Relaxed structures from a DFT study of Sn at the coincidence interface of Ir(111) with N-terminated TiN(111)

They can include metastable forms and reference structures, such as a clean host or a free molecule. Learned potentials proposed many of the starting structures, and made any amorphous part.

A periodic cell (Ir92N52SnTi39), relaxed in r2SCAN with the first 42 atoms held:
184
Lattice="10.8748 0 0 -5.4374 9.4178 0 0.0246 1.0838 21.7513" pbc="T T T"
Ti 7.55 0.943 17.796
Ti -0.409 1.743 17.827
Ti 2.505 2.425 17.762
Ti 5.468 3.04 17.786
Ti 0.479 4.67 17.812
Ti 3.389 5.272 17.8
Ti 1.255 7.512 17.805
Ti 4.16 8.182 17.803
Ti -3.866 8.955 17.81
Ti -0.899 9.644 17.826
Ti 8.428 3.881 17.874
Ti 6.262 5.952 17.871
Ti -1.74 6.808 17.893
N 5.825 1.366 18.747
N 0.884 2.955 18.691
N 3.794 3.553 18.684
N -2.586 10.158 18.69
N 8.801 2.199 18.814
N 6.695 4.219 18.769
N -1.159 5.136 18.775
N 1.765 5.807 18.752
N 4.616 6.474 18.802
N -3.465 7.292 18.777
N -0.461 7.974 18.8
N 5.375 9.483 18.754
N 2.506 8.688 18.97
Ir 9.23 3.09 20.644
Ir 5.172 5.687 20.643
Ir -1.414 7.909 20.645
Ir 1.109 3.146 20.675
Ir 3.842 3.274 20.67
Ir 6.533 3.368 20.664
Ir -0.319 5.431 20.665
Ir 2.393 5.567 20.666
Ir 1.184 7.924 20.712
Ir 3.858 7.929 20.713
Ir 6.763 7.881 20.669
Ir 2.51 10.25 20.707
Ir 5.287 10.157 20.667
Ir -2.848 10.258 20.674
Ir -0.138 10.369 20.663
Ir 7.953 5.562 20.823
Ir -0.23 1.312 1.108
Ir 2.492 1.343 1.098
Ir 7.891 1.32 1.104
Ir 5.187 1.37 1.107
Ir -1.595 3.644 1.143
Ir 1.115 3.659 1.107
Ir 3.826 3.706 1.108
Ir 6.527 3.719 1.146
Ir -0.196 6.026 1.107
Ir 2.486 6.025 1.136
Ir -2.891 6.067 1.148
Ir 5.22 6.076 1.103
Ir -4.26 8.402 1.107
Ir -1.555 8.414 1.113
Ir 1.127 8.408 1.134
Ir 3.868 8.393 1.13
Ir 9.287 0.546 3.314
Ir 1.126 0.559 3.323
Ir 3.838 0.558 3.336
Ir 6.567 0.55 3.317
Ir -0.241 2.904 3.33
Ir 2.483 2.91 3.337
Ir 5.213 2.905 3.336
Ir 7.921 2.9 3.329
Ir 1.14 5.267 3.333
Ir 3.867 5.276 3.333
Ir 6.582 5.261 3.327
Ir -2.946 7.615 3.347
Ir -0.218 7.621 3.343
Ir 2.504 7.616 3.316
Ir 5.225 7.619 3.315
Ir -1.589 5.257 3.352
Ir 3.827 2.136 5.53
Ir 9.298 2.127 5.535
Ir -0.204 4.484 5.537
Ir 2.51 4.488 5.538
Ir 5.223 4.465 5.549
Ir -1.581 6.835 5.548
Ir 1.142 6.832 5.542
Ir 6.58 6.82 5.549
Ir -0.239 9.185 5.545
Ir 2.492 9.187 5.547
Ir 1.13 2.129 5.555
Ir 6.553 2.117 5.554
Ir 7.945 4.468 5.567
Ir 3.867 6.826 5.56
Ir -2.961 9.192 5.557
Ir 5.205 9.183 5.551
Ir 5.14 1.347 7.733
Ir 7.952 1.34 7.699
Ir 1.133 8.406 7.723
Ir -0.241 1.341 7.766
Ir 2.449 1.387 7.787
Ir 6.586 3.637 7.793
Ir -1.536 3.675 7.755
Ir 3.892 3.71 7.751
Ir 1.204 3.752 7.776
Ir -2.925 6.015 7.767
Ir 5.231 5.97 7.771
Ir -0.207 6.08 7.766
Ir 2.531 6.084 7.772
Ir -4.346 8.384 7.771
Ir -1.634 8.419 7.781
Ir 3.859 8.405 7.779
Ir 3.527 0.557 9.944
Ir 8.218 2.751 9.934
Ir 0.041 2.923 9.945
Ir 2.774 3.154 9.924
Ir 6.689 5.065 9.932
Ir -1.489 5.217 9.934
Ir 1.219 5.418 9.929
Ir 5.098 7.33 9.94
Ir -3.049 7.526 9.939
Ir -0.3 7.716 9.929
Ir 2.508 7.818 9.938
Sn 6.398 0.783 9.976
Ir -4.68 9.784 9.966
N 3.721 3.614 11.667
N 4.612 6.573 11.744
N 8.717 2.151 11.788
N 0.76 2.872 11.817
N 6.656 4.4 11.807
N 1.646 5.77 11.84
N 2.49 8.685 11.778
N 5.416 9.452 11.777
N 2.979 0.677 11.867
N 5.899 1.388 11.933
N -1.306 5.085 11.912
N -3.321 7.274 11.897
N -0.353 7.955 11.912
Ti 4.936 4.864 12.636
Ti 1.258 1.168 12.745
Ti 4.195 1.949 12.659
Ti 7.081 2.712 12.747
Ti 2.054 4.063 12.687
Ti 2.921 7.009 12.733
Ti -0.898 3.357 12.771
Ti 7.896 5.59 12.815
Ti -0.01 6.243 12.783
Ti 5.843 7.765 12.773
Ti -2.022 8.434 12.792
Ti 3.736 9.904 12.787
Ti 0.876 9.15 12.959
N 7.548 0.957 14.123
N -0.43 1.693 14.087
N 2.509 2.419 14.059
N 5.422 3.142 14.071
N 8.348 3.857 14.118
N 0.405 4.584 14.11
N 3.358 5.306 14.054
N 6.262 6.043 14.108
N 1.27 7.463 14.134
N 4.181 8.21 14.08
N -3.776 8.936 14.114
N -0.842 9.641 14.131
N -1.679 6.757 14.152
Ti 3.777 3.631 15.225
Ti 5.862 1.405 15.301
Ti 8.74 2.149 15.306
Ti 0.81 2.906 15.266
Ti 6.68 4.341 15.304
Ti -1.266 5.069 15.33
Ti 1.712 5.808 15.283
Ti 4.622 6.538 15.283
Ti -3.369 7.26 15.326
Ti 2.54 8.67 15.328
Ti 5.406 9.446 15.293
Ti -2.498 10.133 15.262
Ti -0.404 7.934 15.352
N 1.237 1.216 16.448
N 4.177 1.921 16.441
N 2.107 4.1 16.438
N 7.11 2.641 16.495
N -0.836 3.388 16.485
N 5.019 4.82 16.465
N 7.938 5.551 16.526
N 0.015 6.279 16.505
N 2.936 6.995 16.507
N 5.833 7.729 16.495
N -2.104 8.447 16.493
N 0.841 9.166 16.516
N 3.761 9.898 16.516

A periodic cell (Ir92N52SnTi39), relaxed in r2SCAN with the first 42 atoms held:
184
Lattice="10.8748 0 0 -5.4374 9.4178 0 0.0246 1.0838 21.7513" pbc="T T T"
Ti 7.55 0.943 17.796
Ti -0.409 1.743 17.827
Ti 2.505 2.425 17.762
Ti 5.468 3.04 17.786
Ti 0.479 4.67 17.812
Ti 3.389 5.272 17.8
Ti 1.255 7.512 17.805
Ti 4.16 8.182 17.803
Ti -3.866 8.955 17.81
Ti -0.899 9.644 17.826
Ti 8.428 3.881 17.874
Ti 6.262 5.952 17.871
Ti -1.74 6.808 17.893
N 5.825 1.366 18.747
N 0.884 2.955 18.691
N 3.794 3.553 18.684
N -2.586 10.158 18.69
N 8.801 2.199 18.814
N 6.695 4.219 18.769
N -1.159 5.136 18.775
N 1.765 5.807 18.752
N 4.616 6.474 18.802
N -3.465 7.292 18.777
N -0.461 7.974 18.8
N 5.375 9.483 18.754
N 2.506 8.688 18.97
Ir 9.23 3.09 20.644
Ir 5.172 5.687 20.643
Ir -1.414 7.909 20.645
Ir 1.109 3.146 20.675
Ir 3.842 3.274 20.67
Ir 6.533 3.368 20.664
Ir -0.319 5.431 20.665
Ir 2.393 5.567 20.666
Ir 1.184 7.924 20.712
Ir 3.858 7.929 20.713
Ir 6.763 7.881 20.669
Ir 2.51 10.25 20.707
Ir 5.287 10.157 20.667
Ir -2.848 10.258 20.674
Ir -0.138 10.369 20.663
Ir 7.953 5.562 20.823
Ir -0.23 1.31 1.113
Ir 2.491 1.343 1.099
Ir 7.892 1.32 1.106
Ir 5.187 1.373 1.106
Ir -1.599 3.643 1.146
Ir 1.11 3.661 1.109
Ir 3.825 3.706 1.119
Ir 6.524 3.719 1.145
Ir -0.195 6.025 1.117
Ir 2.488 6.029 1.137
Ir 5.218 6.076 1.105
Ir -4.262 8.403 1.109
Ir -1.56 8.419 1.123
Ir 1.127 8.41 1.135
Ir 3.867 8.394 1.134
Ir -2.902 6.062 1.156
Ir 9.286 0.546 3.326
Ir 1.13 0.56 3.33
Ir 3.841 0.556 3.332
Ir 6.568 0.553 3.321
Ir -0.235 2.904 3.333
Ir 2.485 2.911 3.347
Ir 7.926 2.899 3.338
Ir 1.133 5.262 3.324
Ir 3.858 5.272 3.343
Ir 6.582 5.261 3.333
Ir -2.942 7.617 3.346
Ir -0.214 7.622 3.345
Ir 2.501 7.616 3.327
Ir 5.223 7.619 3.318
Ir 5.212 2.905 3.352
Ir -1.58 5.255 3.355
Ir 5.227 4.479 5.538
Ir -1.574 6.836 5.545
Ir 1.141 6.836 5.548
Ir 6.587 6.828 5.545
Ir -0.243 9.193 5.548
Ir 1.146 2.13 5.574
Ir 3.84 2.132 5.556
Ir 6.551 2.127 5.567
Ir 9.288 2.118 5.561
Ir -0.2 4.479 5.563
Ir 2.508 4.478 5.559
Ir 7.947 4.476 5.556
Ir 3.865 6.819 5.569
Ir -2.949 9.196 5.561
Ir 2.492 9.188 5.561
Ir 5.207 9.188 5.556
Ir -0.253 1.341 7.774
Ir 2.424 1.325 7.803
Ir 5.173 1.331 7.76
Ir 7.912 1.31 7.78
Ir 6.657 3.649 7.78
Ir -1.546 3.667 7.778
Ir 1.16 3.733 7.785
Ir -2.921 6.016 7.763
Ir 5.261 6.043 7.762
Ir -0.197 6.079 7.77
Ir 2.508 6.119 7.764
Ir -4.343 8.39 7.778
Ir -1.628 8.413 7.777
Ir 1.121 8.441 7.779
Ir 3.866 8.405 7.778
Sn 3.977 3.756 8.161
Ir 6.389 0.703 9.944
Ir 6.711 5.086 9.94
Ir -1.499 5.234 9.934
Ir 1.221 5.405 9.928
Ir -3.036 7.529 9.939
Ir -0.276 7.707 9.935
Ir 2.498 7.874 9.941
Ir 3.615 0.539 9.971
Ir 8.133 2.719 9.952
Ir -0.072 2.938 9.952
Ir 5.104 7.378 9.97
Ir -4.612 9.83 9.967
Ir 2.576 3.01 10.13
N 3.721 3.622 11.703
N 4.623 6.561 11.747
N 5.903 1.409 11.762
N 8.746 2.164 11.785
N 0.76 2.863 11.808
N 6.655 4.397 11.806
N 1.645 5.754 11.847
N 2.556 8.675 11.77
N 5.436 9.457 11.764
N 2.975 0.653 11.874
N -1.3 5.084 11.913
N -3.316 7.272 11.9
N -0.379 7.921 11.908
Ti 4.226 1.925 12.618
Ti 4.941 4.846 12.649
Ti 7.087 2.691 12.717
Ti 2.061 4.058 12.718
Ti 2.926 6.992 12.725
Ti 1.268 1.165 12.771
Ti -0.889 3.36 12.789
Ti 7.899 5.577 12.807
Ti 0.002 6.225 12.805
Ti 5.849 7.758 12.768
Ti -2.026 8.418 12.815
Ti 0.897 9.159 12.77
Ti 3.772 9.914 12.788
N 7.528 0.952 14.081
N -0.431 1.693 14.088
N 2.503 2.414 14.065
N 5.428 3.123 14.051
N 8.349 3.858 14.114
N 0.408 4.585 14.12
N 3.358 5.303 14.059
N 6.266 6.04 14.111
N 1.27 7.479 14.112
N 4.188 8.206 14.077
N -3.773 8.934 14.119
N -0.824 9.652 14.105
N -1.678 6.755 14.157
Ti 3.782 3.614 15.227
Ti 5.86 1.401 15.264
Ti 8.742 2.155 15.3
Ti 0.8 2.906 15.271
Ti 6.683 4.334 15.299
Ti -1.271 5.08 15.336
Ti 1.716 5.801 15.288
Ti 4.619 6.535 15.283
Ti -3.366 7.26 15.328
Ti -0.39 7.946 15.332
Ti 2.528 8.675 15.296
Ti 5.4 9.443 15.294
Ti -2.509 10.143 15.265
N 4.182 1.917 16.436
N 2.108 4.105 16.439
N 1.243 1.214 16.451
N 7.107 2.635 16.485
N -0.843 3.384 16.487
N 5.02 4.816 16.463
N 7.936 5.549 16.528
N 0.018 6.285 16.5
N 2.934 7.001 16.501
N 5.832 7.728 16.494
N -2.098 8.449 16.488
N 0.845 9.168 16.502
N 3.753 9.897 16.509

A periodic cell (Ir92N52SnTi39), relaxed in r2SCAN with the first 42 atoms held:
184
Lattice="10.8748 0 0 -5.4374 9.4178 0 0.0246 1.0838 21.7513" pbc="T T T"
Ti 7.55 0.943 17.796
Ti -0.409 1.743 17.827
Ti 2.505 2.425 17.762
Ti 5.468 3.04 17.786
Ti 0.479 4.67 17.812
Ti 3.389 5.272 17.8
Ti 1.255 7.512 17.805
Ti 4.16 8.182 17.803
Ti -3.866 8.955 17.81
Ti -0.899 9.644 17.826
Ti 8.428 3.881 17.874
Ti 6.262 5.952 17.871
Ti -1.74 6.808 17.893
N 5.825 1.366 18.747
N 0.884 2.955 18.691
N 3.794 3.553 18.684
N -2.586 10.158 18.69
N 8.801 2.199 18.814
N 6.695 4.219 18.769
N -1.159 5.136 18.775
N 1.765 5.807 18.752
N 4.616 6.474 18.802
N -3.465 7.292 18.777
N -0.461 7.974 18.8
N 5.375 9.483 18.754
N 2.506 8.688 18.97
Ir 9.23 3.09 20.644
Ir 5.172 5.687 20.643
Ir -1.414 7.909 20.645
Ir 1.109 3.146 20.675
Ir 3.842 3.274 20.67
Ir 6.533 3.368 20.664
Ir -0.319 5.431 20.665
Ir 2.393 5.567 20.666
Ir 1.184 7.924 20.712
Ir 3.858 7.929 20.713
Ir 6.763 7.881 20.669
Ir 2.51 10.25 20.707
Ir 5.287 10.157 20.667
Ir -2.848 10.258 20.674
Ir -0.138 10.369 20.663
Ir 7.953 5.562 20.823
Ir -0.23 1.306 1.107
Ir 2.49 1.342 1.099
Ir 7.893 1.319 1.103
Ir 5.185 1.371 1.107
Ir -1.599 3.641 1.143
Ir 1.107 3.658 1.108
Ir 3.824 3.706 1.109
Ir 6.524 3.718 1.144
Ir -0.199 6.027 1.107
Ir 2.486 6.029 1.136
Ir -2.893 6.066 1.149
Ir 5.219 6.076 1.102
Ir -4.262 8.403 1.106
Ir -1.558 8.414 1.114
Ir 1.123 8.407 1.134
Ir 3.867 8.397 1.129
Ir 9.28 0.545 3.325
Ir 1.128 0.558 3.33
Ir 3.837 0.563 3.335
Ir 6.562 0.552 3.309
Ir -0.241 2.907 3.332
Ir 2.48 2.913 3.332
Ir 5.211 2.903 3.345
Ir 7.919 2.898 3.331
Ir -1.59 5.254 3.348
Ir 1.139 5.262 3.322
Ir 3.863 5.271 3.333
Ir 6.579 5.257 3.326
Ir -2.948 7.612 3.34
Ir -0.218 7.622 3.349
Ir 2.501 7.614 3.314
Ir 5.222 7.616 3.31
Ir 9.286 2.114 5.547
Ir -0.214 4.466 5.531
Ir 2.502 4.49 5.539
Ir 5.218 4.466 5.548
Ir -1.583 6.832 5.542
Ir 1.14 6.84 5.548
Ir 6.576 6.818 5.547
Ir -2.974 9.198 5.54
Ir -0.249 9.192 5.549
Ir 2.492 9.192 5.538
Ir 5.203 9.184 5.541
Ir 1.129 2.128 5.556
Ir 3.837 2.127 5.556
Ir 6.555 2.114 5.559
Ir 7.943 4.464 5.566
Ir 3.862 6.828 5.555
Ir 3.881 3.707 7.747
Ir -0.207 6.042 7.709
Ir -1.649 8.421 7.733
Ir 1.124 8.446 7.726
Ir -0.254 1.338 7.769
Ir 7.912 1.309 7.775
Ir 2.438 1.375 7.791
Ir 5.149 1.357 7.782
Ir 6.577 3.644 7.782
Ir -1.55 3.662 7.763
Ir 1.198 3.749 7.776
Ir -2.932 6.014 7.765
Ir 5.224 5.973 7.766
Ir 2.533 6.097 7.776
Ir -4.347 8.385 7.765
Ir 3.863 8.405 7.753
Ir 6.378 0.752 9.935
Ir 8.18 2.701 9.945
Ir 0.03 2.931 9.939
Ir 2.75 3.151 9.932
Ir 6.689 5.049 9.93
Ir -1.524 5.199 9.936
Ir 1.257 5.402 9.924
Ir 5.082 7.324 9.947
Ir -3.079 7.507 9.926
Ir 2.533 7.894 9.926
Ir 3.565 0.61 9.96
Sn -0.309 7.695 9.981
Ir -4.672 9.78 9.961
N 3.719 3.617 11.665
N 5.909 1.404 11.778
N 8.746 2.157 11.784
N 0.767 2.878 11.81
N 6.656 4.401 11.802
N 4.617 6.562 11.751
N 2.53 8.676 11.769
N 5.429 9.458 11.771
N 2.982 0.66 11.87
N -1.28 5.114 11.922
N 1.605 5.769 11.857
N -3.305 7.28 11.902
N -0.381 7.917 12.043
Ti 4.226 1.929 12.613
Ti 4.938 4.849 12.638
Ti 1.268 1.178 12.75
Ti 7.089 2.701 12.718
Ti 2.057 4.063 12.687
Ti 2.912 6.994 12.71
Ti -0.893 3.371 12.764
Ti 7.908 5.587 12.8
Ti 5.848 7.76 12.761
Ti 0.894 9.175 12.817
Ti 3.769 9.913 12.799
Ti -0.008 6.227 12.934
Ti -2.053 8.44 12.879
N 5.428 3.13 14.047
N 7.534 0.958 14.091
N -0.431 1.698 14.084
N 2.506 2.419 14.062
N 8.348 3.859 14.112
N 0.411 4.571 14.135
N 3.357 5.305 14.053
N 6.268 6.04 14.108
N 1.285 7.479 14.144
N 4.189 8.207 14.076
N -3.775 8.94 14.119
N -0.828 9.665 14.126
N -1.69 6.749 14.183
Ti 3.784 3.618 15.22
Ti 5.86 1.409 15.273
Ti 8.743 2.151 15.301
Ti 0.796 2.911 15.264
Ti 6.68 4.336 15.295
Ti 1.733 5.798 15.304
Ti 4.62 6.54 15.279
Ti -3.365 7.251 15.336
Ti 2.533 8.671 15.303
Ti 5.412 9.441 15.292
Ti -2.511 10.156 15.274
Ti -1.28 5.071 15.352
Ti -0.392 7.953 15.364
N 4.181 1.924 16.438
N 2.111 4.103 16.442
N 1.242 1.213 16.452
N 7.109 2.639 16.486
N -0.841 3.381 16.491
N 5.021 4.816 16.461
N 7.932 5.547 16.534
N 0.019 6.285 16.508
N 2.94 7 16.506
N 5.829 7.73 16.497
N -2.099 8.451 16.494
N 0.846 9.171 16.512
N 3.757 9.9 16.51

A slab (Ir93N52SnTi39), relaxed in r2SCAN with the first 42 atoms held:
185
Lattice="10.8748 0 0 -5.4374 9.4178 0 0 0 32.82" pbc="T T F"
Ti 7.55 0.943 12.436
Ti 2.505 2.425 12.401
Ti 5.468 3.04 12.425
Ti 3.389 5.272 12.439
Ti 1.255 7.512 12.445
Ti 4.16 8.182 12.442
Ti -3.866 8.955 12.449
Ti 4.538 0.226 12.466
Ti -0.409 1.743 12.467
Ti 8.428 3.881 12.514
Ti 0.479 4.67 12.451
Ti 6.262 5.952 12.511
Ti -1.74 6.808 12.533
N 2.851 0.74 13.329
N 0.884 2.955 13.33
N 3.794 3.553 13.324
N 10.812 0.065 13.394
N 5.825 1.366 13.387
N 6.695 4.219 13.409
N -1.159 5.136 13.415
N 1.765 5.807 13.392
N 4.616 6.474 13.442
N -3.465 7.292 13.416
N -0.461 7.974 13.44
N 8.801 2.199 13.454
N 2.506 8.688 13.609
Ir -0.15 0.739 15.307
Ir 2.589 0.84 15.314
Ir 7.947 0.832 15.347
Ir 5.299 0.951 15.302
Ir -1.645 3.09 15.284
Ir 1.109 3.146 15.314
Ir 3.842 3.274 15.309
Ir 6.533 3.368 15.304
Ir -0.319 5.431 15.304
Ir 2.393 5.567 15.305
Ir 5.172 5.687 15.282
Ir -4.112 7.881 15.308
Ir -1.414 7.909 15.284
Ir 1.184 7.924 15.351
Ir 3.858 7.929 15.352
Ir -2.922 5.562 15.462
Sn -3.76 8.912 4.918
N 2.865 0.657 6.445
N -5.362 9.386 6.449
N 5.845 1.44 6.492
N 8.787 2.161 6.499
N 0.832 2.878 6.521
N 3.766 3.599 6.487
N 6.702 4.352 6.5
N -1.271 5.077 6.504
N 1.673 5.792 6.5
N 4.621 6.523 6.528
N -3.368 7.312 6.458
N -0.436 7.967 6.531
N 2.525 8.695 6.493
Ti 9.204 0.48 7.242
Ti 4.175 1.914 7.225
Ti 7.102 2.651 7.261
Ti -0.857 3.385 7.274
Ti 2.097 4.106 7.255
Ti 5.019 4.81 7.266
Ti -2.931 5.554 7.256
Ti 0.009 6.259 7.278
Ti 2.926 6.997 7.267
Ti 0.852 9.172 7.266
Ti 1.236 1.263 7.378
Ti 5.817 7.685 7.4
Ti -2.026 8.421 7.405
N 5.439 3.134 8.75
N 4.584 0.233 8.755
N 7.534 0.956 8.751
N -0.415 1.681 8.755
N 2.507 2.394 8.75
N 8.365 3.872 8.767
N 0.407 4.596 8.771
N 3.347 5.299 8.758
N 6.285 6.039 8.776
N -1.693 6.763 8.779
N 1.259 7.483 8.77
N 4.192 8.21 8.761
N -3.769 8.922 8.819
Ti 10.841 0.022 9.941
Ti 2.912 0.704 9.919
Ti 5.853 1.391 9.904
Ti 8.756 2.169 9.925
Ti 0.809 2.931 9.912
Ti 3.777 3.608 9.871
Ti 6.693 4.33 9.92
Ti -1.257 5.096 9.935
Ti 1.711 5.806 9.91
Ti 2.524 8.683 9.919
Ti 4.602 6.526 9.953
Ti -3.367 7.242 9.966
Ti -0.386 7.943 9.954
N 9.188 0.482 11.14
N 1.238 1.218 11.094
N 4.186 1.916 11.078
N 7.116 2.634 11.114
N -0.842 3.384 11.115
N 2.101 4.107 11.079
N 5.026 4.816 11.105
N 0.014 6.288 11.132
N 2.93 7.005 11.138
N 5.832 7.724 11.139
N -2.096 8.445 11.128
N 0.842 9.168 11.137
N -2.93 5.546 11.159
Ir 1.195 0.066 17.503
Ir 3.901 0.078 17.517
Ir 6.59 0.082 17.528
Ir 9.327 0.064 17.526
Ir -0.204 2.393 17.505
Ir 2.516 2.42 17.496
Ir 7.919 2.409 17.497
Ir 5.213 2.455 17.503
Ir -1.57 4.727 17.542
Ir 1.135 4.745 17.504
Ir 3.849 4.79 17.51
Ir 6.552 4.805 17.538
Ir -2.876 7.148 17.547
Ir -0.175 7.113 17.513
Ir 2.506 7.117 17.531
Ir 5.238 7.161 17.5
Ir 1.156 1.635 19.725
Ir 3.873 1.645 19.742
Ir 6.591 1.644 19.716
Ir 9.309 1.632 19.722
Ir -0.21 3.985 19.728
Ir 2.51 3.986 19.735
Ir 5.235 3.995 19.745
Ir 7.948 3.987 19.732
Ir -1.568 6.341 19.748
Ir 1.158 6.337 19.734
Ir 3.871 6.349 19.734
Ir 6.588 6.344 19.732
Ir -2.92 8.691 19.741
Ir -0.189 8.706 19.741
Ir 2.519 8.697 19.721
Ir 5.239 8.699 19.714
Ir -4.278 7.919 21.948
Ir 5.243 0.85 21.958
Ir 7.955 0.85 21.954
Ir -0.209 0.85 21.95
Ir 2.512 0.858 21.963
Ir -1.569 3.2 21.957
Ir 1.163 3.203 21.956
Ir 3.874 3.198 21.972
Ir 6.58 3.209 21.953
Ir -0.2 5.547 21.962
Ir -2.922 5.558 21.962
Ir 2.514 5.566 21.967
Ir 5.235 5.561 21.972
Ir -1.564 7.909 21.976
Ir 1.165 7.918 21.963
Ir 3.878 7.906 21.953
Ir 1.133 0.063 24.147
Ir 3.891 0.066 24.145
Ir 1.174 4.782 24.148
Ir -2.926 7.128 24.139
Ir -0.192 7.138 24.143
Ir 6.608 0.075 24.161
Ir 9.312 0.07 24.175
Ir -0.237 2.402 24.189
Ir 2.531 2.428 24.16
Ir 7.952 2.418 24.18
Ir 5.228 2.463 24.197
Ir -1.579 4.755 24.152
Ir 3.879 4.778 24.199
Ir 6.541 4.77 24.197
Ir 2.55 7.104 24.193
Ir 5.206 7.09 24.191
Ir 1.174 1.597 26.3
Ir 3.845 1.602 26.306
Ir 6.617 1.665 26.286
Ir 2.385 3.913 26.294
Ir -0.227 4.025 26.299
Ir 7.923 3.955 26.29
Ir -1.55 6.342 26.325
Ir 1.113 6.334 26.303
Ir 6.707 6.413 26.292
Ir -2.915 8.708 26.328
Ir -0.168 8.716 26.328
Ir 2.555 8.703 26.286
Ir 5.191 8.691 26.289

A slab (Ir92N52SnTi39), relaxed in r2SCAN with the first 42 atoms held:
184
Lattice="10.8748 0 0 -5.4374 9.4178 0 0 0 32.82" pbc="T T F"
Ti 7.55 0.943 12.436
Ti 2.505 2.425 12.401
Ti 5.468 3.04 12.425
Ti 3.389 5.272 12.439
Ti 1.255 7.512 12.445
Ti 4.16 8.182 12.442
Ti -3.866 8.955 12.449
Ti 4.538 0.226 12.466
Ti -0.409 1.743 12.467
Ti 8.428 3.881 12.514
Ti 0.479 4.67 12.451
Ti 6.262 5.952 12.511
Ti -1.74 6.808 12.533
N 2.851 0.74 13.329
N 0.884 2.955 13.33
N 3.794 3.553 13.324
N 10.812 0.065 13.394
N 5.825 1.366 13.387
N 6.695 4.219 13.409
N -1.159 5.136 13.415
N 1.765 5.807 13.392
N 4.616 6.474 13.442
N -3.465 7.292 13.416
N -0.461 7.974 13.44
N 8.801 2.199 13.454
N 2.506 8.688 13.609
Ir -0.15 0.739 15.307
Ir 2.589 0.84 15.314
Ir 7.947 0.832 15.347
Ir 5.299 0.951 15.302
Ir -1.645 3.09 15.284
Ir 1.109 3.146 15.314
Ir 3.842 3.274 15.309
Ir 6.533 3.368 15.304
Ir -0.319 5.431 15.304
Ir 2.393 5.567 15.305
Ir 5.172 5.687 15.282
Ir -4.112 7.881 15.308
Ir -1.414 7.909 15.284
Ir 1.184 7.924 15.351
Ir 3.858 7.929 15.352
Ir -2.922 5.562 15.462
N 2.925 0.715 6.503
N 5.857 1.442 6.51
N 8.78 2.174 6.516
N 0.831 2.898 6.504
N 3.768 3.619 6.501
N 6.696 4.344 6.517
N -1.258 5.071 6.519
N 1.671 5.795 6.511
N 4.605 6.518 6.514
N -3.348 7.238 6.518
N -0.422 7.961 6.517
N 2.508 8.69 6.513
N 5.434 9.414 6.511
Ti 1.253 1.207 7.239
Ti 4.18 1.926 7.234
Ti 2.092 4.101 7.236
Ti 5.021 4.828 7.25
Ti 9.198 0.483 7.252
Ti 7.104 2.653 7.256
Ti -0.841 3.379 7.256
Ti -2.929 5.551 7.268
Ti 0 6.269 7.261
Ti 2.932 7 7.25
Ti 5.859 7.729 7.259
Ti -2.092 8.445 7.256
Ti 0.834 9.167 7.252
N 4.594 0.233 8.787
N 7.529 0.962 8.792
N -0.42 1.693 8.786
N 2.508 2.411 8.778
N 5.444 3.137 8.788
N 8.366 3.868 8.808
N 0.41 4.591 8.793
N 3.35 5.306 8.782
N 6.28 6.03 8.807
N -1.681 6.755 8.812
N 1.252 7.484 8.794
N 4.181 8.206 8.792
N -3.767 8.923 8.794
Ti 10.839 0.026 9.909
Ti 2.92 0.706 9.874
Ti 5.849 1.399 9.903
Ti 8.75 2.166 9.927
Ti 0.82 2.911 9.877
Ti 3.782 3.621 9.864
Ti 6.696 4.333 9.919
Ti -1.253 5.077 9.927
Ti 1.712 5.804 9.905
Ti 4.616 6.545 9.922
Ti -3.358 7.245 9.925
Ti -0.402 7.939 9.932
Ti 2.511 8.685 9.914
N 9.194 0.479 11.139
N 1.239 1.211 11.084
N 4.182 1.914 11.078
N 7.115 2.635 11.124
N -0.839 3.385 11.118
N 2.102 4.109 11.08
N 5.026 4.821 11.108
N 0.012 6.288 11.129
N 2.932 7.006 11.136
N 5.837 7.729 11.126
N -2.102 8.446 11.119
N 0.84 9.165 11.138
N -2.93 5.551 11.16
Ir 1.197 0.068 17.504
Ir 3.9 0.082 17.516
Ir 6.591 0.082 17.529
Ir 9.326 0.064 17.526
Ir -0.204 2.394 17.507
Ir 2.517 2.422 17.501
Ir 7.92 2.409 17.497
Ir 5.213 2.457 17.503
Ir -1.571 4.727 17.541
Ir 1.134 4.744 17.504
Ir 3.847 4.789 17.509
Ir 6.552 4.806 17.538
Ir -2.876 7.148 17.546
Ir -0.175 7.114 17.512
Ir 2.507 7.119 17.532
Ir 5.239 7.163 17.499
Ir 1.15 1.633 19.734
Ir 3.877 1.646 19.745
Ir 6.594 1.645 19.714
Ir 9.307 1.631 19.723
Ir -0.214 3.986 19.728
Ir 2.507 3.991 19.738
Ir 5.236 3.998 19.744
Ir 7.948 3.988 19.732
Ir -1.567 6.342 19.746
Ir 1.157 6.342 19.733
Ir 6.588 6.345 19.73
Ir 3.872 6.354 19.73
Ir -2.919 8.691 19.74
Ir -0.188 8.705 19.738
Ir 2.519 8.7 19.727
Ir 5.237 8.697 19.711
Ir -0.201 0.852 21.944
Ir 5.235 0.861 21.942
Ir 2.514 5.556 21.948
Ir -4.279 7.918 21.948
Ir 2.515 0.858 21.962
Ir 7.957 0.85 21.967
Ir -1.569 3.199 21.958
Ir 1.159 3.205 21.96
Ir 3.874 3.203 21.973
Ir 6.583 3.21 21.951
Ir -0.2 5.549 21.961
Ir -2.922 5.56 21.96
Ir 5.232 5.563 21.97
Ir -1.562 7.911 21.972
Ir 1.163 7.926 21.969
Ir 3.875 7.904 21.96
Ir 1.133 0.066 24.138
Ir 3.902 0.075 24.132
Ir -1.577 4.751 24.149
Ir 1.181 4.793 24.146
Ir -2.92 7.127 24.13
Ir -0.177 7.149 24.149
Ir 9.326 0.048 24.167
Ir 6.62 0.086 24.179
Ir -0.239 2.394 24.197
Ir 2.532 2.436 24.154
Ir 7.956 2.411 24.192
Ir 5.234 2.46 24.184
Ir 3.876 4.783 24.201
Ir 6.542 4.777 24.189
Ir 2.526 7.117 24.184
Ir 5.188 7.094 24.206
Ir 1.19 1.608 26.299
Ir 3.855 1.612 26.297
Ir 6.531 1.776 26.306
Ir 2.38 3.918 26.294
Ir -0.242 4.008 26.301
Ir 7.912 3.978 26.29
Ir -1.549 6.338 26.33
Ir 1.07 6.282 26.309
Ir 6.72 6.402 26.287
Ir -2.883 8.715 26.325
Ir -0.231 8.697 26.329
Ir 5.352 8.697 26.309
Sn 2.586 8.704 26.625
